{"compound": "Al2La", "space_group": "Fd-3m", "system": "disorder due to antisite defects, S_LRO = 0.01, versus 1 for the ordered crystal and 0 for random site occupancy, static ions, orientational average", "method": "r2SCAN + Kubo-Greenwood on PBEsol geometries", "remark": "not checked against measurements; the lattice partly rebuilt itself on relaxing; a cell changed shape, which a film might not allow; not fully relaxed", "residual resistivity [μΩ cm]": 164}
{"compound": "Rh", "space_group": "Fm-3m", "system": "randomly placed Ge atoms on Rh sites, 5.8 per 100 lattice sites, atoms at rest, averaged over directions", "method": "r2SCAN + Kubo-Greenwood on PBEsol geometries", "residual resistivity [μΩ cm]": 21.0, "residual resistivity per defect concentration [μΩ cm per % of sites]": 3.6}
{"compound": "NiSi", "space_group": "Pnma", "system": "Ir randomly substituted for Ni, 24% of Ni sites, equivalent to 12.0 per 100 total lattice sites, no thermal vibrations, isotropic average", "method": "LDA + Kubo-Greenwood on PBEsol geometries", "remark": "over 15% unsure, as the sampled cells differ", "residual resistivity [μΩ cm]": 77.2, "residual resistivity per defect concentration [μΩ cm per % of sites]": 6.4}
{"compound": "Al3Sc", "space_group": "Pm-3m", "system": "randomly placed Cu atoms on Al sites, 5.8 per 100 lattice sites, or 8% of the Al sites, atoms at rest, averaged over directions", "method": "PBEsol + Kubo-Greenwood", "residual resistivity [μΩ cm]": 23.4, "residual resistivity per defect concentration [μΩ cm per % of sites]": 4.1}
{"compound": "non-crystalline Ni2Si", "system": "melt-quenched, parallel starting moments, static atoms, Mott two-current combination", "method": "LDA + Kubo-Greenwood on PBEsol geometries", "remark": "the same calculation in PBEsol missed its lab check on glasses; a learned potential made the glass", "residual resistivity [μΩ cm]": 121}
{"compound": "W", "space_group": "Im-3m", "system": "randomly placed Ti atoms on W sites, 12.0 per 100 lattice sites, atoms at rest, averaged over directions", "method": "r2SCAN + Kubo-Greenwood on PBEsol geometries", "remark": "the extrapolation to zero broadening is over 20% unsure; spin-orbit coupling, which is left out, would probably raise it", "residual resistivity [μΩ cm]": 14.3, "residual resistivity per defect concentration [μΩ cm per % of sites]": 1.2}
{"compound": "Ir", "space_group": "Fm-3m", "system": "I randomly substituted for Ir, mean over directions with stationary atoms, 2.9 defects for every 100 sites of the host lattice", "method": "LDA + Kubo-Greenwood on PBEsol geometries", "residual resistivity [μΩ cm]": 15.6, "residual resistivity per defect concentration [μΩ cm per % of sites]": 5.4}
{"compound": "Cu2Al3", "space_group": "P-3m1", "system": "Al lattice sites left vacant at random, 10% of Al sites, equivalent to 6.0 per 100 total lattice sites, no thermal vibrations, isotropic average", "method": "LDA + Kubo-Greenwood on PBEsol geometries", "remark": "over 15% unsure, as the sampled cells differ", "residual resistivity [μΩ cm]": 33.4, "residual resistivity per defect concentration [μΩ cm per % of sites]": 5.6}
{"compound": "Cu", "space_group": "Fm-3m", "system": "Ga randomly substituted for Cu, mean over directions with stationary atoms, 12.0 defects for every 100 sites of the host lattice", "method": "r2SCAN + Kubo-Greenwood on PBEsol geometries", "residual resistivity [μΩ cm]": 9.2, "residual resistivity per defect concentration [μΩ cm per % of sites]": 0.77}
{"compound": "Mo", "space_group": "Im-3m", "system": "Cu randomly substituted for Mo, mean over directions with stationary atoms, 3.0 defects for every 100 sites of the host lattice", "method": "PBEsol + Kubo-Greenwood", "residual resistivity [μΩ cm]": 19.7, "residual resistivity per defect concentration [μΩ cm per % of sites]": 6.6}
{"compound": "Ta2N", "space_group": "P-3m1", "system": "randomly placed W atoms on Ta sites, 12.1 per 100 lattice sites, or 18% of the Ta sites, atoms at rest, averaged over directions", "method": "LDA + Kubo-Greenwood on PBEsol geometries", "residual resistivity [μΩ cm]": 25.7, "residual resistivity per defect concentration [μΩ cm per % of sites]": 2.1}
{"compound": "VSi2", "space_group": "P6_222", "system": "disorder due to antisite defects, S = 0.76 on a scale from 0 (random) to 1 (ordered), ferromagnetic start, static atoms, directional average, majority and minority spin currents in parallel", "method": "r2SCAN + Kubo-Greenwood on PBEsol geometries", "remark": "not checked against measurements; spin mixing could raise it; the host has few or slow carriers, so it may be off severalfold; this functional tends to overestimate metals' moments", "residual resistivity [μΩ cm]": 215}